Computed values

| formula | symmetry | system | method | remark | result |
|---|---|---|---|---|---|
| Fm-3m BaF2(110) on Pnnm CaBr2(110) | - | - | r²SCAN+rVV10 | - | work of separation 0.641 J m-2; d_min (film–substrate) 2.13 angstrom; interface dipole -2.34 eV |
| magnesium aluminate (111)/ScAlN₂(100) [wurtzite (11-20)] stack | - | - | r²SCAN+rVV10 | - | work of separation 2.79 J m-2; d_min (film–substrate) 1.76 angstrom; interface dipole -1.60 eV |
| MgPSe₃(0001)/IGZO(112̄0) stack | - | - | r²SCAN+rVV10 | - | work of separation 0.331 J m-2; d_min (film–substrate) 2.99 angstrom; interface dipole -0.307 eV |
| C₄₉-TiSi₂/indium arsenide (100) interface | - | - | r²SCAN with HSE06 band edges | this method failed a lab check: a barrier's change between two contacts on one III–V crystal; this method failed a lab check: a barrier's change between two nitrides or other such compounds on Si or Ge | Schottky barrier to the conduction band -0.326 eV; Schottky barrier to the valence band 0.575 eV |
| P-3m1 SrMg2N2(0001) on P-3m1 CaMg2N2(0001) | - | - | r²SCAN+rVV10 | - | work of separation 2.17 J m-2; d_min (film–substrate) 2.25 angstrom; interface dipole -0.129 eV |
| Fm-3m Co2FeSi(111) on P63mc CdBr2(0001) [4H polytype] | - | - | r²SCAN+rVV10 with HSE06 band edges | this method failed a lab check: a barrier's change between two metals on one substrate | Schottky barrier to the conduction band 0.00625 eV; Schottky barrier to the valence band 3.88 eV |
| silicon–Si₁₋ₓGeₓ (x = 0.75) heterointerface on Si₀.₇₅Ge₀.₂₅(001) | - | - | HSE06+SOC | - | conduction band discontinuity ΔEc (positive if higher in Si₀.₂₅Ge₀.₇₅) 0.428 eV; valence band discontinuity ΔEv (positive if higher in Si) -0.661 eV; calculated bandgap of Si 0.961 eV; calculated bandgap of Si₀.₂₅Ge₀.₇₅ 0.728 eV |
| Sr-ended strontium zirconate (010) (orthorhombic perovskite type) covered by ruthenium aluminide (110) | - | - | r²SCAN+rVV10 | - | interlayer distance at the interface 2.40 angstrom |
| Fm-3m NaCl(110) on Pnma SrGd2O4(001) | - | - | r²SCAN+rVV10 with HSE06 band edges | 4f levels left out | valence band discontinuity ΔEv (positive if higher in NaCl) -2.11 eV; conduction band discontinuity ΔEc (positive if higher in NaCl) -0.511 eV |
| I4/mcm Nb5Si3(100) on Fm-3m KCl(100) | - | - | r²SCAN+rVV10 with HSE06 band edges | this method failed a lab check: a barrier's change between two metals on one substrate | Schottky barrier to the conduction band 1.96 eV; Schottky barrier to the valence band 4.64 eV |
| calcium titanate (100)/copper aluminum disulfide (110) stack | - | - | r²SCAN+rVV10 | - | work of separation 1.30 J m-2; d_min (film–substrate) 1.78 angstrom; interface dipole -1.61 eV |
| strontium titanate (110)/magnesium bismuthate (110) junction | - | - | r²SCAN+rVV10 with HSE06 band edges | - | valence band discontinuity ΔEv (positive if higher in SrTiO₃) 0.352 eV; conduction band discontinuity ΔEc (positive if higher in SrTiO₃) 2.62 eV |
| Fm-3m Pt(100) on Pnma GeSe(100) | - | - | r²SCAN+rVV10 | - | d_min (film–substrate) 2.35 angstrom; interface dipole 1.56 eV |
| lithium/boron phosphide (001) interface | - | - | r²SCAN | - | specific interfacial energy -0.593 J m-2 |
| Fm-3m Ir(110) on P6/mmm YSi2(10-11), fit 3 | - | - | r²SCAN+rVV10 | - | work of separation 4.99 J m-2; d_min (film–substrate) 2.31 angstrom; contact potential difference Φ(Ir) − Φ(YSi₂) 0.775 eV |
| NTa₂W | C2/m, No. 12 | - | r²SCAN | - | formation energy per atom -0.44 eV atom⁻¹ |
| In₂O₆SnZn(111) slab | Ibca, No. 73 | - | r²SCAN | - | specific surface energy 1.01 J m-2 |
| InNSZn | Pca2₁, No. 29 | - | r²SCAN | - | calculated density 5.40 g/cm3; decomposition energy (negative if stable) 31 meV per atom; cohesive energy (E_coh) 3.41 eV atom⁻¹ |
| single-layer titanium trisulfide in contact with yttrium(101̄0) | - | - | r²SCAN+rVV10 | the sheet didn't stay whole | unrelaxed W_sep 11.5 J m-2; equilibrium interlayer distance deq -0.324 angstrom; work function Φ of the contact 3.42 eV; vacuum level shift on adding the 2D layer 1.38 eV |
| Fm-3m Pt(111) on Fddd Ag2SO4(001) | - | - | r²SCAN+rVV10 | - | d_min (film–substrate) 2.13 angstrom; interface dipole 0.0883 eV |
| single-layer gallium telluride in contact with ruthenium(101̄1) | - | - | r²SCAN+rVV10 with HSE06 band edges | this method failed a lab check: a barrier's change between two contacts, against spectra | Schottky barrier to the conduction band 0.756 eV; Schottky barrier to the valence band 1.37 eV |
| Fm-3m TbAs(100) on Fm-3m SrS(100) | - | - | r²SCAN+rVV10 | - | d_min (film–substrate) 2.91 angstrom; interface dipole 1.37 eV |
| titanium aluminide (001)/zinc oxide (101̄0) stack | - | - | r²SCAN+rVV10 | - | d_min (film–substrate) 1.93 angstrom; interface dipole 0.317 eV |
| Zr on Ge(001) | - | - | r²SCAN | - | specific interfacial energy -2.04 J m-2 |
| yttrium monosilicide/gallium phosphide (110) interface | - | - | r²SCAN | - | specific interfacial energy -0.709 J m-2 |
| molybdenum diboride (101̄4)/lanthanum rhodate (001) stack | - | - | r²SCAN+rVV10 | - | d_min (film–substrate) 1.42 angstrom; interface dipole 0.720 eV |
| lithium sulfide (110)/zirconium oxysulfide (110) stack | - | - | r²SCAN+rVV10 | - | work of separation 1.31 J m-2; d_min (film–substrate) 1.91 angstrom; interface dipole -0.993 eV |
| Zr4InSi4 | Immm | (001) surface | r²SCAN | - | work function Φ 4.31 eV |
| La₂BiO₂(101)/sodium telluride (110) | - | - | r²SCAN+rVV10 with HSE06 band edges | this method failed a lab check: a barrier's change between two metals on one substrate | Schottky barrier to the conduction band -0.331 eV; Schottky barrier to the valence band 3.05 eV |
| magnesium oxide (100)/Sr₄As₂O(001) stack | - | - | r²SCAN+rVV10 | - | work of separation 0.577 J m-2; d_min (film–substrate) 2.62 angstrom; interface dipole -0.392 eV |
| tin disulfide/arsenene van der Waals heterostructure | - | - | r²SCAN+rVV10 with HSE06 band edges | - | conduction band discontinuity ΔEc (positive if higher in SnS₂) -1.37 eV |
| CoPt(001)/magnesium oxide (100) stack | - | - | r²SCAN+rVV10 | - | d_min (film–substrate) 2.52 angstrom; interface dipole 1.43 eV |